Calculated properties

crystal & space group & system & method & vacuum work function [eV] \\
\hline
ZrV₂N₃ & P-3m1 & (10-10) surface, 7.8 Å thin film & DFT-PBEsol & 4.39 \\